Task: estimate the HSE06 hybrid DFT result for the zinc–zinc complex ($\mathrm{Zn_{Al}}$–$\mathrm{Zn_{Al}}$) in 2H-AlN (charge -1, spin 1/2, about Cs symmetry, nucleus: N with 3 Al at 1.85 to 1.87 Å and 1 Zn at 2.04 Å, 3.12 Å from the atom with the most spin).
Answer: isotropic ¹⁴N hyperfine coupling a 8.20 MHz, axial ¹⁴N hyperfine coupling b (A∥ = a + 2b) 6.30 MHz, quadrupole coupling eQVzz/h of ¹⁴N 1.36 MHz, field-gradient asymmetry η 0.00, net spin on the atom (in its Voronoi cell) 0.120 electrons and net s spin on the atom (in its PAW sphere) 0.005 electrons

Q: What does DD-PBE0 on HSE06 geometries give for B on N's site next to N on B's site in h-BN (space group P63/mmc) (at the measured lattice, charge +1, spin 1/2, about Cs symmetry, nucleus: N with 1 N at 1.34 Å and 2 B at 1.45 to 1.54 Å, with the most spin)?
A: The isotropic ¹⁴N hyperfine coupling a is 14.8 MHz, the axial ¹⁴N hyperfine coupling b (A∥ = a + 2b) is 20.4 MHz and the net spin on the atom (in its Voronoi cell) is 0.362 electrons.

Q: What does DD-PBE0 on HSE06 geometries give for the manganese–hydrogen complex ($\mathrm{Mn_{Ga}}$–$\mathrm{H_{i}}$) in wurtzite GaN (space group P6$_3$mc) (charge +1, spin 2, about Cs symmetry, nucleus: N with 4 Ga at 1.98 to 2.02 Å and 1 Mn at 2.43 Å, 2.43 Å from the atom with the most spin)?
A: The isotropic ¹⁴N hyperfine coupling a is 6.72 MHz, the axial ¹⁴N hyperfine coupling b (A∥ = a + 2b) is 0.91 MHz, the quadrupole coupling eQVzz/h of ¹⁴N is 0.39 MHz and the net spin on the atom (in its Voronoi cell) is 0.071 electrons.